Computed values

Crystal & Space group & System & Theory & Result \\
\hline
GaNiBa & P$\bar{6}$m2 & - & DFT (r2SCAN) & bulk resistivity × MFP, basal plane 10.32 10⁻¹⁶ Ω m²; product of resistivity and electron mean free path along the c direction 18.15 10⁻¹⁶ Ω m² \\
HfScP$_2$ & P4/mmm & - & DFT (r2SCAN) & bulk resistivity × MFP, basal plane 13.96 10⁻¹⁶ Ω m²; product of resistivity and electron mean free path along the c direction 13.04 10⁻¹⁶ Ω m² \\
ZrSc$_4$Al & P4/mmm & - & DFT-PBEsol & bulk resistivity × MFP, basal plane 15.35 10⁻¹⁶ Ω m²; product of resistivity and electron mean free path along the c direction 20.27 10⁻¹⁶ Ω m²; ν (Hill average) 0.260; speed of sound (longitudinal, polycrystalline) 5.650 km s⁻¹; transverse wave speed c$_T$ in a polycrystalline solid 3.216 km s⁻¹; Debye temperature from elastic constants 380.9 K \\
CuAg$_2$W & I4/mmm & at the lattice parameters of WRh$_2$Cu & DFT-PBEsol & bulk resistivity × MFP, basal plane 11.63 10⁻¹⁶ Ω m²; product of resistivity and electron mean free path along the c direction 13.26 10⁻¹⁶ Ω m² \\
IrNiRu & I4mm & at the lattice parameters of RuNiCu & DFT-PBEsol & bulk resistivity × MFP, basal plane 3.936 10⁻¹⁶ Ω m²; product of resistivity and electron mean free path along the c direction 5.419 10⁻¹⁶ Ω m² \\
MgRhCu2 & I-4m2 & on the lattice of MgAgCu2 & DFT (r2SCAN) & bulk resistivity × MFP, basal plane 10.57 10⁻¹⁶ Ω m²; product of resistivity and electron mean free path along the c direction 10.11 10⁻¹⁶ Ω m² \\
AlAuNb & P6$_3$/mmc & - & DFT-PBEsol & bulk resistivity × MFP, basal plane 17.73 10⁻¹⁶ Ω m²; product of resistivity and electron mean free path along the c direction 12.46 10⁻¹⁶ Ω m²; ν (Hill average) 0.305; speed of sound (longitudinal, polycrystalline) 5.075 km s⁻¹; transverse wave speed c$_T$ in a polycrystalline solid 2.687 km s⁻¹; Debye temperature from elastic constants 351.8 K \\
InNbTi & I4mm & - & DFT-PBEsol & bulk resistivity × MFP, basal plane 9.512 10⁻¹⁶ Ω m²; product of resistivity and electron mean free path along the c direction 19.91 10⁻¹⁶ Ω m² \\